formula  symmetry  system  theory  remark  result
the aqueous cleavage of the Si-N bond of SiF3-N(SiH3)2 (a cluster model of silicon nitride) by NH2OH (by its O)  -  3 further explicit waters, etchant at 1 mol/L, an alternative to the lowest path found, associative path  ωB97M-V/C-PCM//B3LYP-D4  this method missed its lab check; ωB97M-V's Si-N barriers are far below those from measured etch rates  ΔG‡(25 °C, largest rise from reactants or any earlier minimum) 69.8 kJ/mol
amorphous Si$_{3}$N$_{4}$ film surface with NH$_{2}$ and NH site densities of 4.3 and 4.3 nm⁻², respectively  -  reaction [C2F3O2]* + HfCl4 → Cl* + [C2F3O2]HfCl3 at a full inhibitor layer of CF3COOH (bound by CF3COOH + NH2* → C2O2F3* + NH3; 3.4 per nm²), 1.16 nm² periodic slab, gas held at 10 Pa  transition-state theory on rev-vdW-DF2//r2SCAN+rVV10  not checked against measurements; its edge-sharing tetrahedra may be unusually reactive; one patch of a glass that a learned potential made; the slab has a lower form; with estimated vibrations  log10 of the rate constant from the adsorbed state in s⁻¹ at 250 °C -4.9
oxidative addition PtCl₂(CO)(g) + CH₃CH₂I(g) → Pt(C₂H₅)Cl₂I(CO)(g)  -  -  PW6B95-D3(BJ)//ωB97X-D3(BJ)  the same calculation in ωB97M-V missed its lab check on transition metals' reaction enthalpies  enthalpy of reaction at 298 K -71.6 kJ/mol
cubic Y$_{2}$O$_{3}$  -  migration of the Al$_\text{Y}$–V$_\text{Y}$ pair, path: the lowest for long-range travel, charge -3  GGA-PBEsol  a rival form or path lies close; not checked against measurements  ΔP$_{min}$, lowest principal value of the transition-state elastic dipole tensor less the orientational average of the ground-state one (P > 0 for expansion) -4.6 eV; middle eigenvalue of ΔP = P$_{saddle}$ − ⟨P$_{ground}$ state⟩, with ⟨ ⟩ the average over orientations (positive for lattice expansion) 11.3 eV; highest principal value of the activation elastic dipole tensor (saddle point minus orientation-averaged ground state, positive for expansion) 15.0 eV
zircon-type ZrSiO$_{4}$  -  substitutional Zn on the Zr site  DD-RSH-CAM  a further charge may be stable  highest thermodynamically stable charge state 0.00 e; lowest stable charge state q -2 e
amorphous In-Zn oxide (In:Zn = 1:2)  -  O atom (neighbours Zn at 1.88 Å (which has 3 O), In at 2.16 Å (5 O), In at 2.23 Å (6 O), In at 2.51 Å (6 O); 2.62 Å from the defect) at an O vacancy (charge +2; the missing O was bonded to 2 In and 2 Zn; nearest metals In at 2.2 Å, Zn at 2.3 Å, Zn at 2.4 Å, In at 2.6 Å and Zn at 3.4 Å)  LAK on r2SCAN geometries  such values missed their lab check; a learned potential made the glass; includes a lasting rearrangement of the glass; the sign means little, as η is near 1  C_Q (e²qQ/h) of ¹⁷O 1.46 MHz; EFG tensor asymmetry 0.97
monoclinic Ga1 In1 O4 Zn1  P2/m  Ga–vacancy complex (Ga$_\text{Zn}$–V$_\text{O}$), ordered cation arrangement, at the O site with 3 In and 1 Zn nearest neighbours, mean distance 2.12 Å, net magnetization 1 μB in charge state +2 and 0 μB in charge state +1, metastable structure in charge state +1  HSE06 + one-dimensional multiphonon theory  one charge is never the lowest (negative U); the pair isn't bound at some charges; one vibration describes it poorly; near or past the s-wave limit, so it only shows fast capture; such values missed their lab check badly, and real capture can be far faster  direct non-radiative multiphonon capture cross-section for electrons at 300 K, defect initially in charge state +2 2.3e-11 cm²; direct non-radiative multiphonon capture cross-section for electrons at 150 K, defect initially in charge state +2 5.2e-11 cm²; direct non-radiative multiphonon capture cross-section for electrons at 450 K, defect initially in charge state +2 1.3e-11 cm²; electron capture coefficient C$_{n}$ at 300 K by direct multiphonon capture, initial charge state +2 0.00053 cm³/s; activation energy of the electron capture cross-section near 300 K, charge state +2 -0.03 eV
tetragonal Ba1 Cd11  I4$_{1}$/amd  crystal structure from r2SCAN  r2SCAN + Boltzmann transport with a constant mean free path  this method missed its lab check; the mean Hall coefficient's sign depends on the scattering that is assumed; the bands' parts of the mean Hall coefficient nearly cancel, so unequal scattering could change even its sign  initial slope dρ_H/dB of the ordinary Hall resistivity for B ∥ a at 295 K (negative if electron-like) 2.67 ×10⁻¹⁰ m³/C; initial slope dρ_H/dB of the ordinary Hall resistivity at 295 K for B ∥ c (negative if electron-like) -5.12 ×10⁻¹⁰ m³/C; ordinary ⟨R$_{H}$⟩ (295 K, B → 0, orientation average) 0.073 ×10⁻¹⁰ m³/C
unpassivated, adsorbate-free Si(001) surface, 2×1  -  reaction SiH3CH3(g) → SiH3* + CH3* (dissociative adsorption; the two halves go to the two atoms of one dimer) at whichever two nearby dimer atoms give the lowest path (bare Si and bare Si), A = 2.36 nm² per surface cell  HSE06-D3(BJ)//r2SCAN+rVV10  r2SCAN+rVV10 missed its lab check on barriers  activation energy with respect to the adsorbed reactant 1.29 eV; apparent activation energy (TS relative to the separated reactants) 0.56 eV; E$_{a}$,rev 2.99 eV; overall energy barrier (largest rise from any state to a later one) 1.29 eV
amorphous oxide with a metal composition of In:Ga:Zn = 5:1:3  -  In atom (bonded to 5 O at 2.07 to 2.31 Å), defect-free, melt-quenched sample 2  r²SCAN  such values missed their lab check, which had only other elements; a learned potential made the glass  ¹¹⁵In NQCC (C_Q) -169 MHz; EFG tensor asymmetry 0.51
monoclinic ZrO$_{2}$  P2$_{1}$/c  substitutional Al on the Zr site, charge state 0, total spin 1/2, approximate point group C1  DD-PBE0 on HSE06 geometries  a lower, rearranged state exists  N↑ − N↓ summed over all Al atoms -0.01 electrons; N↑ − N↓ summed over all O atoms 1.03 electrons; N↑ − N↓ summed over all Zr atoms -0.03 electrons
alpha-Al$_{2}$O$_{3}$  -  substitutional As on the O site, defect charge of -1  HSE06 (partly with r2SCAN force constants) + T-matrix  not checked against measurements; the defect's scattering is probably a little low; a weak resonance can come from the cell's size  frequency of resonant phonon scattering 3.4 THz
loss of one Cl atom from adsorbed MoCl$_{2}$ to the Mo(110) surface, leaving MoCl* and Cl*, at a carbon precoverage of 5.3 atoms per nm²  -  in-plane cell area 1.12 nm²  optB88-vdW//rev-vdW-DF2  the same calculation in rev-vdW-DF2 missed its lab check on clean surfaces' barriers; the layer has a lower arrangement that the search missed; the layer rearranges into a higher form than its reference, and a lower one may exist  transition-state destabilisation relative to the clean surface, both energies referenced to the gas (positive = less stable) -0.34 eV
hydroxylated wurtzite ZnO(0001) (5.6 bridging OH/nm²)  -  C atom (bonded to H and 2 C; one of 5 alike) of intact adsorbed aniline, at a coverage of 0.92/nm²  r2SCAN ΔSCF on r2SCAN+rVV10 geometries  the slab has an unscreened polarization field; the slab's own field lowers the top's lines by roughly 0.2 eV against the substrate's; a bond of the surface opens  C 1s binding energy (referenced to the vacuum level of the adsorbate-free surface, calibrated to one measured line) 288.44 eV
amorphous oxide with a metal composition of In:Ga:Zn = 10:1:1  -  In atom (bonded to 4 O; to 5 O without the defect; 3.84 Å from the defect) at an O vacancy (charge +2; the missing O was bonded to 3 In; nearest metals In at 1.9 Å, In at 2.2 Å, In at 2.6 Å, In at 3.5 Å and In at 3.7 Å)  r²SCAN  not checked against measurements; a learned potential made the glass; the structure isn't a minimum in HSE06; includes a lasting rearrangement of the glass; without the cell's charged background, about 0.2 eV higher per unit of positive charge; with the core hole its sign may differ  initial-state chemical shift of the In 1s binding energy from its mean in the defect-free film 0.49 eV; initial-state contribution to the In 1s binding energy shift, referenced to the same atom with no defect present 0.28 eV
Hf-substituted perovskite SrTiO$_{3}$ (1 Hf on Ti sites per 4 formula units)  -  P2 film in (001) orientation, strained +3% along both in-plane directions, a ≤ b in the pseudocubic basis  GGA-PBEsol  not checked against measurements; for one orientation of the dopants; the cell is polar, so this may be a frozen ferroelectric's response; its symmetry isn't settled; omits the quantum motion that keeps real SrTiO3 non-polar; includes local shifts around the defects  point-charge polarization with formal ionic charges 27.2 μC cm⁻²
step acac → CH$_{3}$C(O)CC(CH$_{3}$)O + H with all species adsorbed on iridium (211)  -  acac: acetylacetonate  optB88-vdW//rev-vdW-DF2  not checked against measurements  ΔE$_{r}$ (each adsorbed species calculated separately) -0.37 eV
gaseous AuMe2  -  name: dimethylgold  binary-encounter-Bethe (BEB) theory on Hartree-Fock orbitals with an ωB97M-V threshold  not checked against measurements; Hartree-Fock's electronic state may differ from DFT's  electron-impact ionisation rate coefficient for Maxwellian electrons at kT = 2 eV 3.9e-16 m³/s; electron-impact ionisation rate coefficient for Maxwellian electrons at kT = 3 eV 2.8e-15 m³/s; electron-impact ionisation rate coefficient for Maxwellian electrons at kT = 5 eV 1.7e-14 m³/s; electron-impact ionisation rate coefficient for Maxwellian electrons at kT = 10 eV 8.5e-14 m³/s
free-standing HfO$_{2}$ slab (parent phase: polar orthorhombic Pca21, orientation: (001), cation layers: 12)  -  c as polar axis, positive polar surface functionalized with OH⁻ and negative one with H⁺, areal density 1 per 26 Å² each  r2SCAN+rVV10  not checked against measurements; rough, as the bare film leaves this phase  formation energy per pair of surface charges from the clean film and H$_{2}$O (negative when energetically favoured) -1.846 eV
gas-phase electron-impact dissociative ionization e + Zn(SiH$_{3}$)$_{2}$ → Zn(SiH$_{3}$)⁺ + SiH$_{3}$ + 2e  -  -  B2GP-PLYP-D3(BJ)//ωB97X-D3(BJ)  not checked against measurements  thermodynamic threshold (T = 0 K) 9.56 eV
ZrF$_{3}$ + Cl⁻ channel of DEA to gaseous ZrF$_{3}$Cl  -  -  PBE0-D3(BJ)//ωB97X-D3(BJ)  not checked against measurements  thermodynamic threshold (T = 0 K) 1.52 eV
hexagonal Ru  P6$_{3}$/mmc  Ru-site Re at an ⟨a⟩ edge dislocation of the prismatic slip system, slip vector 1/3⟨11-20⟩, slip plane (1-100), dislocation line parallel to [0001], linear defect density 1 per 8.5 Å  RPBE on PBEsol geometries  the same calculation in r2SCAN missed its lab check in other metals  binding energy to the dislocation (positive = attractive) 0.14 eV
dissociative ionization of gas-phase AsOBr₂ by electron impact to give AsBr₂⁺ + O + 2e⁻  -  -  B2GP-PLYP-D3(BJ)//ωB97X-D3(BJ)  not checked against measurements  thermodynamic threshold (T = 0 K) 11.57 eV
Y-doped polar orthorhombic Hf$_{0.5}$Zr$_{0.5}$O$_{2}$ (Pca2₁) with Y on 6.25% of cation sites and charge-compensating vacancies on 1.56% of O sites  -  (001) film, -1% biaxial strain, Hf$_{15}$Zr$_{15}$Y$_{2}$O$_{63}$ SQS cell, homogeneous polarization switching with polar and spacer layers interchanged  GGA-PBEsol  not checked against measurements  ferroelectric switching barrier 48.3 meV per formula unit; ΔE(reversed − initial), same dopant site occupancy 20.4 meV per formula unit; spontaneous polarisation along c, taken as half the switched charge 51.8 μC cm⁻²
the reaction CH3NCH* → CH3N* + CH* on Al/Rh-terminated RhAl(110)  -  -  optB88-vdW//rev-vdW-DF2  the same calculation in rev-vdW-DF2 missed its lab check  activation energy (E$_{a}$) relative to the adsorbed reactant state 1.46 eV
the gas-phase oxidative addition Pt(CH3)2(cod) + CH4 → PtH(CH3)3(cod)  -  cod: 1,5-cyclooctadiene  ωB97M-V//ωB97X-D3(BJ)  this method missed its lab check on transition metals' reaction enthalpies; the path may end in a higher isomer of the product  enthalpy of reaction at 298 K 130.4 kJ/mol; ΔG of reaction at 100 °C and 1 bar 187.5 kJ/mol; ΔG of reaction at 200 °C and 1 bar 202.7 kJ/mol; ΔG of reaction at 300 °C and 1 bar 217.7 kJ/mol; ΔG of reaction at 400 °C and 1 bar 232.5 kJ/mol
amorphous indium gallium oxide with an atomic In:Ga ratio of 1:1  -  In atom (neighbours O at 2.09, 2.10, 2.11, 2.28 and 2.36 Å; nearest metal Ga at 2.81 Å; 2.66 Å from the defect) at interstitial H (charge +1; as a hydroxyl; nearest metals In at 2.7 Å, In at 2.7 Å, Ga at 2.8 Å, In at 2.8 Å and In at 2.9 Å)  r²SCAN  such values missed their lab check, which had only other elements; a learned potential made the glass; includes a lasting rearrangement of the glass  ¹¹⁵In NQCC (C_Q) 289 MHz; EFG tensor asymmetry 0.80
MoSi2-type Ti$_{2}$Pd  -  crystal structure from r2SCAN  PBEsol + Boltzmann transport with a constant mean free path  not checked against measurements  Δρ$_{⊥}$/ρ$_{0}$ (orbital, averaged over three axes, Bλ = 100 T·nm) 0.51 %; Δρ$_{⊥}$/ρ$_{0}$ (orbital, averaged over three axes, Bλ = 1000 T·nm) 19 %; orbital contribution to the longitudinal magnetoresistance at Bλ = 100 T nm, averaged over x, y and z 0.32 %; orbital contribution to the longitudinal magnetoresistance at Bλ = 1000 T nm, averaged over x, y and z 12 %
hexagonal B2 Zr1  P6/mmm  H bound to the Zr vacancy, H coordinated by 1 B, vacancy formation energy included, H referenced to H$_{2}$ gas and removed Zr to elemental Zr  RPBE on rescaled r2SCAN geometries  not checked against measurements  solution energy without ZPE correction 5.35 eV; zero-point-corrected dissolution energy (zero-point term from r²SCAN) 5.45 eV
interstitially incorporated O$_{2}$ molecule in amorphous indium-zinc oxide (In:Zn molar ratio of 1:5)  -  vs. gas-phase O$_{2}$, Fermi level set to the CB edge  HSE  a learned potential made the glass; not checked against measurements, and a related check on crystals missed; without dispersion; the sites that gave a value needn't be typical  σ(E$_{f}$) across void-adjacent sites for q = 0 0.39 eV
the gas-phase ligand exchange Pt(CH3)3Cp + AlH3 → PtH(CH3)3 + AlH2Cp  -  -  PW6B95-D3(BJ)//ωB97X-D3(BJ)  not checked against measurements; one step's saddle wasn't found in DFT  enthalpy of the singlet transition state for step 1 of 2 relative to the separated reactants at 298 K -3.6 kJ/mol
clean Rh(111)  -  Mo atom (in C4MoO4; bonded to 4 C and O, and to 4 Rh of the surface) of reacted Mo(CO)6 (split into C4MoO4 (on Rh) and 2 × CO (on Rh)), at a coverage of 1.01/nm²  r2SCAN ΔSCF on r2SCAN+rVV10 geometries  not checked against measurements; other products may be lower; less sure for a transition metal in a compound  vacuum-referenced Mo 3d5/2 binding-energy shift from Mo bonded to 6 C in gas-phase molybdenum hexacarbonyl (using the adsorbate-free surface's work function) -2.23 eV; initial-state part of the Mo 3d5/2 shift (relative to Mo bonded to 6 C in gaseous hexacarbonylmolybdenum, after adding the adsorbate-free surface's work function) 0.59 eV; final-state (screening) part of the Mo 3d5/2 shift (relative to Mo bonded to 6 C in gaseous hexacarbonylmolybdenum, after adding the adsorbate-free surface's work function) -2.82 eV